crystal	space group	experiment	method	E_f [eV atom⁻¹]
ThTe3	P21/m, no. 11	-	HSE06+D3	-1.13
Co	Im-3m, no. 229	Co (face-centered cubic, Fm-3m): formation enthalpy = 0.11 kcal/mol, or 0.00477 eV/atom (298 K, relative to hexagonal Co)	DFT-r2SCAN	-0.01
ZrNbO4	C2/m	-	r²SCANh	-3.18
Pb4Zr3TeO13	R3m, no. 160	-	r²SCAN+rVV10	-2.38
Ag2HgSnTe2S2	C2	-	r²SCAN+rVV10	-0.21
stannite-type Cu2HgGeTe4	-	-	DFT-r2SCAN	-0.15
CaMgS2	R-3m, no. 166	-	r²SCAN+rVV10	-2.06
Mg3Rh3Sn	R-3m, no. 166	-	DFT-r2SCAN	-0.58
Bi2MgTe4	R-3m, no. 166	-	r²SCAN+rVV10	-0.48
Cu4Au5	I4/mmm, no. 139	-	DFT-r2SCAN	-0.03
CuInTeS	Cc, no. 9	-	r²SCANh	-0.53
Sr2Bi2O2Te3	C2/m, no. 12	-	DFT-r2SCAN	-1.53
CdGa4As4Se	R3m, no. 160	-	DFT-r2SCAN	-0.49
CaLaFeSnO6	P21	-	r²SCAN+U	-2.69
Sn2OF5	C2/m, no. 12	-	DFT-r2SCAN	-2.49
NbV2B4	Immm	-	DFT-r2SCAN	-0.85
BiMnO3	Pnma, no. 62	-	r²SCAN+U	-1.68
K8Bi2Te	Immm, no. 71	-	DFT-HSE06	-0.61
CaCoN	P42/mmc, no. 131	-	DFT-r2SCAN	-0.71
YTa3N6	P21/m, no. 11	-	DFT-r2SCAN	-1.38
LuMn4Al8	I4/mmm, no. 139	-	DFT-r2SCAN	-0.36
La2Rh3Bi2	Pmmn	-	r²SCAN+rVV10	-0.80
Pd4Au3	R-3m, no. 166	-	DFT-r2SCAN	-0.01
TmMg3Au2	Pmc21	-	DFT-r2SCAN	-0.63
InIrO4	P2/c, no. 13	-	DFT-r2SCAN	-1.17
In2Ta3S6	P-62m, no. 189	-	DFT-r2SCAN	-1.03
Zn(N3)2	C2	Zn(N3)2 (phase not stated): formation enthalpy = 0.322 eV/atom (298.15 K)	r²SCAN+rVV10	0.35
HfTiZnN	P63mc	-	DFT-r2SCAN	-1.07
ZnRe2O8	P-3m1, no. 164	-	vdW-DF3-opt2	-1.71
ordered Mg0.75Zn0.25Te	P-43m, no. 215	-	r²SCAN+rVV10	-0.89
SnAsTe3	R3m, no. 160	-	DFT-r2SCAN	-0.07
Mg2Pd4AlSn	R-3m	-	DFT-r2SCAN	-0.75